Computed values

| crystal | symmetry | method | remark | result | experiment |
|---|---|---|---|---|---|
| Mo3Mn2C | P21 | r²SCAN | - | bulk modulus 118 GPa | - |
| Ba6Lu4O10(O2)3 | P-1 | r²SCAN | the magnetic order is undecided | net moment 0.0 μB/atom | - |
| AgBr | P-421m | r²SCAN | - | energy of formation -0.4 eV/atom | AgBr (Fm-3m): formation enthalpy -100.37 kJ/mol (298 K) |
| VPd2Au | I4/mmm | LDA | - | shear modulus 89 GPa; Young's modulus 236 GPa | - |